Calculated properties

ωB97M-V/SMD//B3LYP-D4 with no outer waters gives aqueous [MoO3(C2H4NO2)(OH)]²⁻ (distorted trigonal bipyramidal, singlet, ligand bound by 1 amine N; ligand, in any protonation state: glycinate) a Wiberg bond order from Mo to the ligand's amine N of 0.17, a lowest Wiberg bond order from Mo to oxo of 1.42, a highest Wiberg bond order from Mo to oxo of 1.49 and a Wiberg bond order from Mo to hydroxide of 0.72. RPBE//rev-vdW-DF2 gives the surface reaction Al(CH₃)(ads) + H(ads) → Al(ads) + CH₄(ads) on Cu(111) an activation barrier from the separately adsorbed reactants of 1.90 eV. scalar-relativistic LDA gives the isolated neutral H–Se diatomic system (lowest electronic state found, head-on collision, by centre-of-mass energy) (remark: not checked against measurements) a distance of closest approach (at 1 eV) of 1.021 Å, a distance of closest approach (at 3 eV) of 0.966 Å, a distance of closest approach (at 10 eV) of 0.845 Å, a distance of closest approach (at 30 eV) of 0.677 Å, a distance of closest approach (at 100 eV) of 0.4609 Å and a distance of closest approach (at 300 eV) of 0.2948 Å. ωB97M-V//ωB97X-D3(BJ) gives dissociative electron attachment to gas-phase TaCl₄(NH₂) producing TaCl₄⁻ and NH₂ (remark: not checked against measurements; a ground state's spin is unsure) a thermochemical threshold energy at 0 K of 1.65 eV. r2SCAN gives an In atom (neighbours O at 2.15, 2.16, 2.18, 2.22, 2.22 and 2.27 Å; nearest metal In at 3.25 Å; 2.56 Å from the defect) at interstitial H (charge +1; as a hydroxyl; nearest metals In at 2.5 Å, In at 2.6 Å, In at 2.8 Å, In at 2.9 Å and In at 2.9 Å) in amorphous oxide of In and Ga in the atomic ratio 3:1 (remark: not checked against measurements; a learned potential made the glass; without the cell's charged background, about 0.2 eV higher per unit of positive charge; with the core hole its sign may differ) an initial-state In 1s binding-energy shift (relative to its element's mean in the defect-free film) of 0.25 eV and an initial-state In 1s binding-energy shift (relative to the same atom without the defect) of 0.41 eV. LAK ΔSCF on r2SCAN geometries gives an In atom (neighbours O at 2.09, 2.09, 2.12, 2.13 and 2.29 Å; nearest metal Zn at 3.00 Å) in reduced-density amorphous InGaZnO₄ (ρ = 5.53 g cm⁻³) (defect-free, quenched sample 1) (remark: not checked against measurements; a learned potential made the glass) a core-level In 3d binding-energy shift (relative to its element's mean in the defect-free film) of 0.15 eV. transition-state theory on optB88-vdW//r2SCAN+rVV10 predicts that the reaction O-H* + Ta(NMe2)5 → O-Ta(NMe2)4* + HNMe2 (Ta(NMe2)5 = pentakis(dimethylamido)tantalum) at a full inhibitor layer of (dimethylamino)trimethylsilane (bound by SiMe3(NMe2) + H* → SiC3H9* + C2H7N; 2.8 per nm²) on amorphous SiO₂ with 4.1 OH/nm² (1.45 nm² cell, gas at 10 Pa) (remark: not checked against measurements; a higher saddle may lie on the way; one patch of a glass that a learned potential made; the slab has a lower form; with estimated vibrations) has a Arrhenius activation energy of the reaction from the adsorbed state (250 °C) of 3.09 eV, a log10 of the rate constant of the reaction from the adsorbed state in s⁻¹ (250 °C) of -17.0 and a log10 of the reaction probability per collision (250 °C) of -31.9. r2SCAN+rVV10//rev-vdW-DF2 predicts that the elementary step Al(CH₃)F₂* + * → Al(CH₃)F* + F* on Rh(211) (remark: this method puts whole depositions too far uphill; the slab's lower magnetic state isn't used) has a reaction energy (each species adsorbed separately) of 0.69 eV. r2SCAN gives an O atom (bonded to 4 Ga at 1.83 to 2.13 Å) in Ga₂O₃ in the amorphous phase (defect-free, quenched sample 2) (remark: such values missed their lab check; a learned potential made the glass) a quadrupole coupling C_Q of ¹⁷O of -3.24 MHz and a field-gradient asymmetry η of 0.64. HSE06 ΔSCF on r2SCAN+rVV10 geometries gives an O atom (bonded to C, and to Hf of the surface; one of 2 alike) of intact adsorbed CO2 on hydroxylated (1̄11) surface of monoclinic HfO₂ with 2.3 terminal and 2.3 bridging OH groups per nm² (coverage 0.76 per nm²) (remark: not checked against measurements; at best metastable, as a reacted form is lower) a core-level O 1s binding-energy shift (relative to O bonded to C in gaseous CO2) of -4.42 eV. CCSD(T)//ωB97X-D3(BJ) predicts that the gas-phase dissociative electron attachment e⁻ + ZnEt(NH2) → ZnEt + NH2⁻ (remark: not checked against measurements) has a thermochemical threshold energy at 0 K of 2.96 eV. rev-vdW-DF2 predicts that SiMe3(OMe) adsorbed on bare NiAl(110) (coverage 1.08 per nm², intact) (remark: the same calculation in r2SCAN+rVV10 missed its lab check) has an adsorption energy (negative if bound) of -0.66 eV. ωB97M-V//ωB97X-D3(BJ) gives gaseous RhCp(CO)(NMe3) (name: carbonyl(cyclopentadienyl)(trimethylamine)rhodium) a Rh 4d share of the orbital emptied by vertical ionization of 50 %, a C 2p share of the orbital emptied by vertical ionization of 42 %, a O 2p share of the orbital emptied by vertical ionization of 4 % and a root-mean-square radius of the orbital emptied by vertical ionization of 1.9 Å. HSE06 gives the Σ5 (210)[001] symmetric tilt grain boundary in diamond-cubic Si (remark: from thin grains and few k-points, so it can be tenths of an eV off) a calculated band gap of 1.27 eV, a highest occupied level relative to the bulk valence band maximum of -0.06 eV and a lowest empty level relative to the bulk conduction band minimum of 0.08 eV. LAK on r2SCAN geometries predicts that an O atom (bonded to 2 In, 1 Ga and 1 Zn; 3.37 Å from the defect) at an O vacancy holding two H (charge 0; as two H on metals; the missing O was bonded to 1 In, 1 Ga and 1 Zn; nearest metals Ga at 2.2 Å, Zn at 2.2 Å, In at 2.3 Å, Zn at 3.3 Å and Zn at 3.5 Å) in amorphous In-Ga-Zn oxide (In:Ga:Zn = 1:3:6) (remark: such values missed their lab check; a learned potential made the glass) has a quadrupole coupling C_Q of ¹⁷O of 4.63 MHz. LDA predicts that a TiO₂/HfO₂ superlattice (rutile phase, (001) stacking) (2 and 1 cation planes in turn, stress-free, space group P42/mnm, the ideal rutile cell's axes a ≤ b) (remark: the same calculation in PBEsol on the r2SCAN+rVV10 structure missed its lab check; the rutile cell can't hold a distortion that may lower it; functionals give different space groups) has an optical permittivity along a of 6.44, an optical permittivity along b of 6.44 and an optical permittivity along c of 7.33. r2SCAN+rVV10 gives N₂ on clean Ti(0001) (coverage 0.84 per nm², intact) (remark: the slab's magnetism is unchecked; the slab's magnetism is probably much exaggerated) a work function change on adsorption of 0.12 eV and a magnitude of the adsorbate's Hirshfeld spin moment of 0.01 μB. B2GP-PLYP-D3(BJ)//ωB97X-D3(BJ) gives the gas-phase dissociative electron attachment e⁻ + CH2NHMe → NHMe⁻ + CH2 (parent molecule: methylaminomethyl radical) (remark: not checked against measurements) a thermochemical threshold energy at 0 K of 3.84 eV. r2SCAN predicts that an O atom (bonded to 2 In and 2 Zn; 2.77 Å from the defect) at interstitial H (charge +1; as a hydroxyl; nearest metals Zn at 2.5 Å, Zn at 2.6 Å, In at 2.7 Å, In at 2.8 Å and Ga at 2.9 Å) in amorphous In-Ga-Zn-O (In:Ga:Zn = 1:1:2) (remark: such values missed their lab check; a learned potential made the glass; includes a lasting rearrangement of the glass) has a quadrupole coupling C_Q of ¹⁷O of -3.11 MHz and a field-gradient asymmetry η of 0.53. ωB97M-V with measured sublimation enthalpies and rev-vdW-DF2's formation energy of the solid gives the reaction Co(acac)2(g) + 2 Al(CH3)2Cl(g) → CoAl(s) + 1/2 AlCl3(g) + 1/2 AlCl(g) + 7/2 C2H4(g) + 4 CO(g) + 3 CH4(g) (acac: acetylacetonate) (remark: this method missed its lab check) a reaction enthalpy at 298 K of 3.79 eV. a collision-limit estimate on PBE0-D3(BJ) with Lindemann falloff gives the gas-phase reaction MoOI2 → MoI2 + O (remark: not checked against measurements) a log10 of an upper bound on the rate constant in s⁻¹ (300 °C, in 100 Pa of N2) of -41.6. ωB97X-D3(BJ) predicts that gaseous MoCp(CO)2(NO)⁺ (doublet, cation of: dicarbonyl(cyclopentadienyl)(nitrosyl)molybdenum) has a Hirshfeld charge on the Mo atom of 0.49 e, a Hirshfeld charge on the cyclopentadienyl ligand of 0.26 e, a Hirshfeld charge on each carbonyl ligand of 0.14 e, a Hirshfeld charge on the nitrosyl ligand of -0.02 e, a Hirshfeld spin population on the Mo atom of 0.85 and a Hirshfeld spin population on the cyclopentadienyl ligand of 0.09. HSE06 on r2SCAN geometries gives nitrogen on the carbon sublattice at the C-core Lomer dislocation in cubic SiC (silicon carbide) [F4̄3m] (Burgers vector 1/2⟨110⟩, line along ⟨110⟩, glide plane (001), core structure: 5/7 ring, one defect per 12.3 Å of line) (remark: not checked against measurements; the crystal between the cell's cores is strongly sheared) a most stable charge state (at the core, Fermi level at mid-gap) of 1 e and a most stable charge state (in the bulk, Fermi level at mid-gap) of 1 e. r2SCAN+rVV10 predicts that hydroxylated bixbyite In2O3(111), with 3.4 bridging OH per nm², after replacing 1.1 OH per nm² by Br (1.78 nm² cell) has a highest occupied level of the slab's upper half (relative to vacuum) of -6.48 eV and a lowest unoccupied level of the slab's upper half (relative to vacuum) of -4.66 eV.